DFT results

At the r2SCAN level, an ordered alloy with Cd on 1 of 16 Ru sites in Ru (P63/mmc) (neutral Ru15Cd cell of symmetry P-6m2, in tension along [0001], other stresses relaxed) (remark: run without spin, though a magnetic state lies lower at the highest stress) shows a transverse strain (along [2-1-10], at 15% tensile strain) of -2.8 % and a transverse strain (along [2-1-10], at 17.5% tensile strain) of -3.2 %.

At the r2SCAN level, ZrO2 (Pca21) (polar orthorhombic structure, axes b < c < a, in tension along [010], other stresses relaxed) shows a transverse strain (along [100], at 1% tensile strain) of -0.3 %, a transverse strain (along [100], at 2.5% tensile strain) of -0.7 %, a transverse strain (along [100], at 5% tensile strain) of -1.4 %, a transverse strain (along [100], at 7.5% tensile strain) of -2.1 %, a transverse strain (along [100], at 10% tensile strain) of -2.7 % and a transverse strain (along [100], at 12.5% tensile strain) of -3.6 %.